DFT results

crystal & space group & theory & remark & result \\
\hline
RaPr2PdO5 & #127 & HSE & 4f levels left out & calculated smallest direct gap 4.12 eV; calculated energy gap including spin-orbit interaction 3.99 eV; calculated minimum direct band gap with spin-orbit coupling 4.09 eV \\
Zr2Cu3Zn & #194 & r²SCAN & - & bare conduction-electron plasma energy Ep 3.61 eV; lowest bulk plasmon energy 15.05 eV; −Re(ε)/Im(ε) at a wavelength of 633 nm 0.35; solar absorptance of an opaque sample 37 %; daylight transmission at 10 nm thickness 24 %; spectral width of the hyperbolic regime 0.00 eV \\
NiZn & C2/m & r²SCAN & - & DOS at EF 0.47 per eV per atom \\
Ti4CuSi4 & #12 & r²SCAN & - & cell volume per atom 14.5 A^3/atom \\